According to transition-state theory on ωB97M-V//PBE0-D3(BJ), the gas-phase reaction Zr(NHEt)(NMe2)3 → ZrH(NMe2)3 + HN=CHMe (remark: not checked against measurements; the saddle lies below the separated products) has a common logarithm of the unimolecular rate coefficient in the high-pressure limit (s⁻¹), 200 °C of -5.3, a common logarithm of the unimolecular rate coefficient in the high-pressure limit (s⁻¹), 300 °C of -2.1 and a common logarithm of the unimolecular rate coefficient in the high-pressure limit (s⁻¹), 400 °C of 0.1.
According to transition-state theory on CCSD(T)//PBE0-D3(BJ), the gas-phase reaction SiCl3(NHiPr) → SiHCl3 + HN=CMe2 (remark: not checked against measurements) has a common logarithm of the unimolecular rate coefficient in the high-pressure limit (s⁻¹), 200 °C of -19.5, a common logarithm of the unimolecular rate coefficient in the high-pressure limit (s⁻¹), 300 °C of -13.8 and a common logarithm of the unimolecular rate coefficient in the high-pressure limit (s⁻¹), 400 °C of -9.8.
According to transition-state theory on PBE0-D3(BJ), the gas-phase reaction Ge(OEt)4 → Ge(OH)(OEt)3 + C2H4 (remark: not checked against measurements) has a common logarithm of the unimolecular rate coefficient in the high-pressure limit (s⁻¹), 200 °C of -14.0, a common logarithm of the unimolecular rate coefficient in the high-pressure limit (s⁻¹), 300 °C of -9.1 and a common logarithm of the unimolecular rate coefficient in the high-pressure limit (s⁻¹), 400 °C of -5.6.
At the transition-state theory on CCSD(T)//ωB97M-V level, the gas-phase reaction Zr(nPr)4 → ZrH(nPr)3 + propene (remark: not checked against measurements; the saddle lies below the separated products) shows a common logarithm of the unimolecular rate coefficient in the high-pressure limit (s⁻¹), 200 °C of 1.6, a common logarithm of the unimolecular rate coefficient in the high-pressure limit (s⁻¹), 300 °C of 3.5 and a common logarithm of the unimolecular rate coefficient in the high-pressure limit (s⁻¹), 400 °C of 4.9.